DFT-r2SCAN gives CdZn2SSe2 (Cm) a wavenumber of the lowest-lying optical phonon at the Brillouin zone centre (negative if imaginary) of 52.99 cm⁻¹, an average κL at 300 K of 8.123 W/(m K) and a κl,avg (300 K, no isotope scattering) of 8.335 W/(m K).
DFT-PBEsol gives Ag2 Ge1 Se2 Te2 Zn1 (C2, monoclinic) a wavenumber of the lowest-lying optical phonon at the Brillouin zone centre (negative if imaginary) of 34.45 cm⁻¹.
PET-MAD-S 1.6 (machine-learned potential) gives Ca3NAs (P63/mmc) a wavenumber of the lowest-lying optical phonon at the Brillouin zone centre (negative if imaginary) of 28.14 cm⁻¹.
MACE-MPA-0 (machine-learned potential) predicts that Li1 Pd7 (Fm-3m, cubic) (constrained to the Pd7Ni lattice) has a wavenumber of the lowest-lying optical phonon at the Brillouin zone centre (negative if imaginary) of 76.70 cm⁻¹.
DFT-HSE06 predicts that Ge1 In2 Mg1 N4 (I-42m, tetragonal) (constrained to the MgIn2SnN4 lattice) has a wavenumber of the lowest-lying optical phonon at the Brillouin zone centre (negative if imaginary) of 137.5 cm⁻¹.
DFT-HSE06 predicts that Se1 Ti2 (P63/mmc, hexagonal) has a wavenumber of the lowest-lying optical phonon at the Brillouin zone centre (negative if imaginary) of 106.0 cm⁻¹.
WC gives AuBiS2 (R-3m) a wavenumber of the lowest-lying optical phonon at the Brillouin zone centre (negative if imaginary) of 42.31 cm⁻¹.
DFT (LDA) gives layered lithium niobite ((10-10) biaxial strain, ε = +2%) a wavenumber of the lowest-lying optical phonon at the Brillouin zone centre (negative if imaginary) of 61.86 cm⁻¹, an average electronic part of the relative permittivity of 8.508 and a direction-averaged n(0) of 2.917.